Crystal & Case & Theory & Remark & Quadrupole coupling C_Q of ¹⁷O [MHz] & Field-gradient asymmetry η \\
\hline
a-InGaZnO$_{4}$ (cooling rate 270 K/ps) & O atom (neighbours In at 2.03 Å (which has 5 O), In at 2.04 Å (5 O), In at 2.36 Å (6 O); 3.99 Å from the defect) at an O vacancy (charge 0; the missing O was bonded to 1 In, 1 Ga and 2 Zn; nearest metals In at 1.6 Å, Zn at 1.8 Å, Ga at 2.3 Å, Zn at 2.8 Å and Ga at 3.4 Å) & LAK on r2SCAN geometries & such values missed their lab check; a learned potential made the glass & 3.61 & 0.35 \\